Calculated properties

When Sb substituted for a single top-layer Si atom at the Mo/Si-terminated (110) face of the tetragonal phase of MoSi2 (Sb relaxes off the site) is calculated with rev-vdW-DF2 (remark: this method missed its lab check on pure metals), the ΔE_sub (Sb from SbH3(g) − 3/2 H2(g), Si to Si(s)) is -1.64 eV and the segregation energy ΔE_seg referenced to a like site 4.5 Å beneath the surface (negative values favour this site) is -2.24 eV.
We ran RPBE//rev-vdW-DF2 on the reaction Al(Me-amd)* → Al* + Me-amd* on Al/Ru-terminated RuAl(110) (Me-amd: N,N'-dimethylacetamidinate) (remark: DFT didn't follow the whole path) and found that its activation energy (E_a) relative to the adsorbed reactant state is 1.87 eV.
We ran r²SCAN+rVV10 on the F adatom on free-standing monolayer GeSe (puckered) (remark: not checked against measurements) and found that its binding energy of the free neutral atom to the sheet (positive if bound) is 3.41 eV.
We ran r²SCAN on r²SCAN+rVV10 geometries on a surface Ga atom (bonded to 4 O, and to O of the adsorbate; 1.9 Å below the adsorbate-free surface's top heavy atom) beside the adsorbed product of the step OH* + H2O2 → OOH* + H2O on OH-terminated β-Ga2O3(010) with 5.8 terminal and 5.8 bridging hydroxyls per nm² (coverage 0.73 per nm²) (remark: the product may have lower forms) and found that its ground-state Bader charge of Ga is 1.94 e and its Ga Bader charge (core-hole state, incl. hole charge) is 2.32 e.
When an O atom (bonded to 2 Si at 1.62 to 1.63 Å with an angle of 168°; 2.2 Å from the defect's centre; 3.1 Å into the amorphous SiO2 from the interface) at an O vacancy (charge 0; 1.0 Å into the amorphous SiO2 from the interface) in a stack of SiO2 layer on the (111) surface of silicon is calculated with PBEsol ΔSCF on HSE06 geometries (remark: atoms' shifts narrowly missed their lab check; one small model of the interface), the E_B − ⟨E_B⟩ for O 1s (average taken inside the amorphous SiO2 without the defect) is -0.36 eV, the initial-state component of the O 1s binding-energy shift, referenced to the average peak position inside the pristine a-SiO2 is 0.24 eV and the O 1s CLS, screening part (ref. mean line inside defect-free a-SiO2) is -0.60 eV.
We ran LAK ΔSCF on r²SCAN geometries on an O atom (neighbours Ga at 1.84 Å (which has 4 O), Zn at 1.93 Å (4 O), Zn at 2.12 Å (4 O), Zn at 2.20 Å (4 O)) in amorphous gallium-zinc oxide (1:1 Ga:Zn) (defect-free, quenched sample 8) (remark: not checked against measurements; a learned potential made the glass) and found that its O 1s BE shift vs. mean O BE of the defect-free film is 0.30 eV.
When the fourth transition state in the aqueous cleavage of the Si-N bond of SiF2-NH in the ring SiF2NH(SiH2NH)3 (a cluster model of silicon nitride) by HF (3 further explicit waters, etchant at 1 mol/L, associative path; at this point: 3 H transfers) is calculated with B3LYP-D4/C-PCM, the Si–N(leaving group) distance is 1.842 Å and the magnitude of the imaginary frequency ν‡ is 732 cm^-1.
When the gas-phase dissociative electron attachment e⁻ + Zr(OMe)4(SMe2) → Zr(OMe)3(SMe2)⁻ (as loosely held pieces) + OCH3 is calculated with r²SCAN-D4//ωB97X-D3(BJ) (remark: not checked against measurements), the minimum energy thermochemically required for the reaction at 0 K is 4.55 eV.
When an O atom (bonded to 4 Zn at 1.93 to 1.99 Å) in amorphous indium gallium zinc oxide with an atomic ratio of In:Ga:Zn = 1:1:4 (defect-free, quenched sample 6) is calculated with r²SCAN with semicore states (remark: such values missed their lab check; a learned potential made the glass), the ¹⁷O C_Q is 1.16 MHz.
We ran r²SCAN with a full core hole on an O atom (neighbours Zn at 1.92 Å (which has 4 O), Zn at 1.93 Å (4 O), In at 2.08 Å (6 O)) in amorphous In-Zn oxide (In:Zn = 1:2) (defect-free, quenched sample 4, 1 eV broadening, energy scale calibrated to ZnO's measured peak) (remark: such values missed their lab check; a learned potential made the glass) and found that its O K-edge XANES onset energy at σ = 0.25 Mb is 531.55 eV, its O K-edge XAS centroid (528–548 eV) is 538.35 eV, its O K-edge NEXAFS peak position (1st of 3) is 534.1 eV, its energy of the 2nd of 3 maxima in the oxygen K-edge X-ray absorption spectrum is 537.8 eV and its energy of the 3rd of 3 peaks in the O K-edge XAS spectrum is 541.4 eV.
We ran r²SCAN+rVV10 on the band of the In-O stretch of O bonded to Al, Ga and In (mixed with the bend of OH bonded to Al and In; one mode per cell) at the reacting site before the step O-H* + O-AlMe2* → (O)2AlMe* + CH4 (earlier: AlMe3 monomer binds at O-H and loses Me as CH4) on a-InGaZnO4 surface at a coverage of 6.9 OH/nm² (1.2 nm² cell) (remark: one small patch, and a learned potential made the glass; noisy force constants) and found that its Cartesian harmonic force constant k coupling the two atoms along their bond is 7.2 eV/Å².
We ran DFT-LDA on Ruddlesden-Popper Ba4Zr3O10 ((001) film at +2% biaxial strain, space group Cmce, the ideal Ruddlesden-Popper cell's axes a ≤ b) (remark: the same calculation in PBEsol on the r2SCAN+rVV10 structure missed its lab check; its symmetry isn't settled) and found that its electronic dielectric constant along a is 4.71, its high-frequency relative permittivity ε_∞ in the b direction is 4.71 and its optical permittivity ε_∞ along c is 4.78.
We ran r2SCAN meta-GGA on Mo on In's site next to Zn on In's site in bixbyite In2O3 (Ia-3) (charge +2, on the In site with 6 O at 2.13 to 2.23 Å) and found that its O Bader charge (one atom, 1.4 Å from the defect center) is -1.07 e, its O Bader charge (one atom, 1.6 Å from the defect center) is -1.19 e, its O Bader charge (one atom, 2.5 Å from the defect center) is -1.14 e, its O Bader charge (one atom, 2.6 Å from the defect center) is -1.26 e, its O Bader charge (one atom, 2.7 Å from the defect center) is -1.26 e and its O Bader charge (one atom, 2.9 Å from the defect center) is -1.27 e.
We ran r2SCAN meta-GGA on a W_Ga center in gallium aluminum phosphide GaAl3P4 (P-43m) (an ordered alloy) and found that its Bader charge of the W atom in charge state +2 is 1.26 e, its Bader charge of the W atom in charge state +1 is 1.17 e and its Bader charge of the W atom in charge state -1 is 0.86 e.
We ran DD-RSH-CAM on Ge on In's site in InAlP2 (P-4m2) (remark: a lower state may be missing; this method missed its lab check on levels) and found that its zero-phonon transition energy for hole capture by the q = 0 defect is 1.96 eV, its relaxation energy for hole capture in charge state 0 is 0.21 eV, its mean phonon energy ħω for hole capture at q = 0 is 40 meV, its lower limit of the Huang-Rhys parameter for hole capture at q = 0 is 5.4, its classical NMP hole-capture barrier (initial charge state 0) is 3.59 eV and its free-to-bound emission peak (radiative hole capture, initial q = 0) is 1.75 eV.
We ran rev-vdW-DF2 on the transfer of one hydrogen atom from HCOOH* to the surface, leaving COOH*, on Ir(211) initially covered with 1.6 Cp rings/nm² (1.82 nm² cell) and found that its length of the breaking C-H bond in the transition state is 1.18 Å, its magnitude of the imaginary frequency at the transition state in the rigid-slab approximation is 296 cm^-1, its q_Bader(ads) at the TS is -0.36 e and its ΔE_ZPE‡ for the forward reaction is -0.07 eV.
When Ru54Mo36N10 (amorphous) (melt-quenched) is calculated with DFT (PBEsol) (remark: a learned potential made the glass), the mass density (ρ_m) is 11.0 g/cc.
When P_i diffusion in Co (P63/mmc) (ferromagnetic, at the highest saddle for diffusion within the (001) plane, P next to 6 Co, host Co displaced off the lattice sites) is calculated with RPBE, the vibrational quantum of P for the lower of two modes orthogonal to the reaction coordinate (rigid host) is 39 meV and the energy ħω of the higher of the two P modes transverse to the diffusion path (frozen lattice) is 71 meV.
When a Zn atom (with a share of the trapped electrons; neighbours O at 1.97, 2.00 and 2.09 Å; nearest metal Zn at 2.57 Å; 1.78 Å from the defect) at an O vacancy (charge 0; the missing O was bonded to 1 In and 3 Zn; nearest metals Zn at 1.6 Å, Zn at 1.8 Å, Zn at 1.8 Å, In at 2.6 Å and Zn at 3.1 Å) in amorphous indium-zinc oxide (1:3 In:Zn) is calculated with LAK on r²SCAN geometries (remark: such values missed their lab check; a learned potential made the glass), the C_Q(⁶⁷Zn) is 13.7 MHz and the η (EFG) is 0.27.
When InGaZnO4:Sc (R3m, 11.1% substitution on the Zn site, [Sc] = 1.4×10²¹ cm⁻³) (crystal with Ga and Zn in separate layers, periodic array of neutral dopants, at the undoped r2SCAN lattice, no spin-orbit coupling) is calculated with TASK on r²SCAN geometries (remark: the same calculation in HSE06 missed its lab check), the calculated shift in band-gap energy when the undoped host is given as many electrons, balanced by a uniform positive background charge is -0.034 eV, the blue shift of the absorption edge of the undoped host at the same electron concentration in jellium is 1.243 eV, the optical mass m_opt with the donors replaced by host atoms and jellium at the same free-electron count is 0.473 m_e and the unscreened plasma energy ħω_p of the undoped host at the same electron density in jellium is 1.99 eV.
When a Zn atom (bonded to 4 O; 3.88 Å from the defect) at interstitial H (charge -1; as a hydroxyl; nearest metals Zn at 2.4 Å, Zn at 2.4 Å, Ga at 2.5 Å, Zn at 2.9 Å and Zn at 3.1 Å) in amorphous gallium-zinc oxide (1:2 Ga:Zn) is calculated with LAK on r²SCAN geometries (remark: such values missed their lab check; a learned potential made the glass; metals trap two of the electrons, and in HSE06 such forms are almost never as stable as charge +1; includes a lasting rearrangement of the glass), the C_Q(⁶⁷Zn) is -23.8 MHz.
When the etch step *Ta + *OH + HBr(g) → *Ta-Br + H2O(g) (HBr turning OH into H2O) on amorphous Ta2O5 with a surface OH concentration of 4.7 × 10¹⁴ cm⁻² (at a site with one Ta that starts bonded to O at 1.86, O at 1.90, O at 1.93, O at 1.97, O at 2.16 and O at 2.17 Å, 1.27 nm² cell) is calculated with r²SCAN+rVV10 (remark: one patch of a glass that a learned potential made; the saddle covers only a later part of the step; the surface is metastable, as it has a lower form; charges from the smooth valence density), the q_Bader(reacting Ta) at the TS is 2.95 e, the q_Bader(reacting O) at the TS is -1.32 e, the q_Bader(reacting Br) at the TS is -0.70 e and the q_Bader(reacting H) at the TS is 0.67 e.
When an Au_Hf center in HfSiO4 (I41/amd) is calculated with DD-RSH-CAM, the distance between Au and its nearest neighbor O in the -1 charge state is 2.02 Å, the displacement of Au from the lattice site in charge state -1 is 0.11 Å, the distance between Au and its nearest neighbor O in the -2 charge state is 2.19 Å, the displacement of Au from the lattice site in charge state -2 is 0.00 Å, the distance between Au and its nearest neighbor O in the -3 charge state is 2.30 Å and the displacement of Au from the lattice site in charge state -3 is 0.01 Å.
We ran rev-vdW-DF2 on the band of the Al-O stretch of O bonded to Al and Mo (mixed with the antisymmetric Al-O stretch of O bonded to three Al; one mode per cell) at the reacting site after the step MoO2Cl2 → MoOCl2* + O* on clean Al(111) surface (1.1 nm² cell) (remark: not checked against measurements; the product may have lower forms) and found that its integrated IR absorption intensity per cell, polarised along the surface normal is 0.0 km/mol.
When an In atom (with a share of the trapped electrons; neighbours O at 2.05, 2.21, 2.36 and 2.43 Å; nearest metal Ga at 2.70 Å; 1.79 Å from the defect) at an O vacancy holding one H (charge -1; as H on metal; the missing O was bonded to 3 In and 1 Ga; nearest metals In at 1.8 Å, Ga at 1.9 Å, In at 2.4 Å, In at 2.8 Å and In at 3.4 Å) in amorphous In-Ga-Zn oxide (In:Ga:Zn = 10:1:1) is calculated with LAK on r²SCAN geometries (remark: such values missed their lab check, which had only other elements; a learned potential made the glass; it may ionize in a larger cell; metals trap two of the electrons, and in HSE06 such forms are almost never as stable as charge +1; the sign means little, as η is near 1), the indium-115 quadrupolar coupling C_Q is -332 MHz and the η (EFG) is 0.90.
When a surface Mo atom (bonded to O, H and 10 Mo; 1.2 Å below the adsorbate-free surface's top heavy atom) beside the adsorbed product of the step SiH3(NiPr2) → SiH3* + NiPr2* on (110) surface of molybdenum with a 2×1 superstructure of oxygen in threefold hollows at half-monolayer coverage (coverage 0.89 per nm²) is calculated with r²SCAN on r²SCAN+rVV10 geometries (remark: the product may have lower forms), the ground-state Bader charge of Mo is 0.38 e and the Mo Bader charge (core-hole state, incl. hole charge) is -0.07 e.
When a near-interface O vacancy in the Al-doped HfO2/SiO2/Si(001) gate stack (0.8 Å into the amorphous SiO2 from interface 2, the first interface of SiO2 with HfO2, total charge 0, reaction: Si-Si + H2O → Si-OH + H-Si) is calculated with r²SCAN + harmonic transition-state theory (remark: one path at one site in one model; an end point may not be fully relaxed; only H's modes are counted, with one too many at the saddle; no tunnelling; not checked against measurements), the forward kinetic isotope effect, k_H/k_D, at 125 °C is 2.5, the forward kinetic isotope effect, k_H/k_D, at 400 °C is 1.6, the reverse H/D kinetic isotope effect at 125 °C is 1.3 and the reverse H/D kinetic isotope effect at 400 °C is 1.1.
We ran ωB97X-D3(BJ) on the product complex of the gas-phase ligand exchange RuCl4 + AlH(CH3)2 → RuHCl3 + Al(CH3)2Cl (singlet) (remark: spin-contaminated) and found that its Ru-Cl internuclear distance for the bond broken in going from reactants to products is 2.40 Å, its Mayer bond order of the Ru–Cl bond broken in the reaction is 0.61, its Al-H internuclear distance for the bond broken in going from reactants to products is 3.27 Å, its Mayer bond order of the Al–H bond broken in the reaction is 0.00, its ruthenium–hydrogen distance for the bond that the reaction forms is 1.52 Å and its Mayer bond order (MBO) of the Ru–H bond created during the reaction is 0.95.
When a free-standing (100) slab of tetragonal (P42/nmc) Hf0.5Zr0.5O2 with 8 cation layers (indexed on a 3.6 × 3.6 × 5.2 Å cell, Hf and Zr in alternate planes, with 5 H2O taken up on each face per 37 Å² cell) is calculated with r²SCAN+rVV10 (remark: not checked against measurements; it may have no barrier to the lower form; only metastable), the ⟨d_M–OH⟩ for surface μ_3-OH is 2.27 Å, the mean net Bader charge of OH bridging 3 cations at the surface is -0.69 e, the average charge from Bader analysis for surface H2O not attached to any cation is -0.01 e, the average bond length d_avg between surface H2O and its 1 coordinating cation is 2.35 Å and the mean Bader charge of surface μ_1-H2O is -0.02 e.
When the gas-phase reaction SnClI + HI → SnI2 + HCl is calculated with ωB97M-V//ωB97X-D3(BJ), the enthalpy change of the reaction at 298 K is -12.2 kJ mol⁻¹, the reaction Gibbs energy Δ_rG at 100 °C and 1 bar is -8.6 kJ mol⁻¹, the reaction Gibbs energy Δ_rG at 200 °C and 1 bar is -7.5 kJ mol⁻¹, the reaction Gibbs energy Δ_rG at 300 °C and 1 bar is -6.4 kJ mol⁻¹ and the reaction Gibbs energy Δ_rG at 400 °C and 1 bar is -5.2 kJ mol⁻¹.
We ran r²SCAN+rVV10 on Mg- and Ta-codoped o-HfO2 (Pca2₁), Mg at 6.25% and Ta at 12.5% of the cation sublattice (stress-free, one quasi-random Hf26Ta4Mg2O64 cell, lowest unconstrained path found for polarization reversal in 32 formula units) (remark: the saddle is unconfirmed) and found that its volume per cation at the transition state is 34.72 Å^3 and its calculated E_gap (at the transition state) is 4.49 eV.
When the N_Si–H complex near the Si(001)/Si4O5N2 interface (7.3 Å into the Si from interface 1) is calculated with r2SCAN meta-GGA (remark: one site in one model; not checked against measurements), the hydrogen binding energy (positive when bound, relative to the free atom) for a charge-conserving reaction at q = +1 is 2.50 eV.